Calculated properties

According to HSE, Au_Zr in baddeleyite (O2Zr) (charge +2, spin 1/2, about C1 symmetry, nucleus: Au with 6 O at 1.96 to 2.07 Å, part of the defect, 2.89 Å from the atom with the most spin) (remark: transition-metal guests' couplings missed their lab check) has a smallest-magnitude principal value of the ¹⁹⁷Au hyperfine tensor of -2.55 MHz, a middle-magnitude ¹⁹⁷Au hyperfine A-tensor eigenvalue of -2.74 MHz, a largest-magnitude ¹⁹⁷Au hyperfine A-tensor eigenvalue of -2.93 MHz and a core-polarization contribution to the isotropic ¹⁹⁷Au hyperfine coupling of 0.14 MHz.
At the HSE level, Au_i in 4H-CSi (4H polytype, charge 0, spin 1/2, about C1 symmetry, nucleus: Au with 3 C at 1.98 to 2.41 Å and 4 Si at 2.15 to 2.58 Å, part of the defect, 2.15 Å from the atom with the most spin) (remark: transition-metal guests' couplings missed their lab check; this charge is never the stable one) shows a smallest-magnitude principal value of the ¹⁹⁷Au hyperfine tensor of -0.37 MHz, a middle-magnitude ¹⁹⁷Au hyperfine A-tensor eigenvalue of -0.92 MHz, a largest-magnitude ¹⁹⁷Au hyperfine A-tensor eigenvalue of 4.37 MHz and a core-polarization contribution to the isotropic ¹⁹⁷Au hyperfine coupling of 0.14 MHz.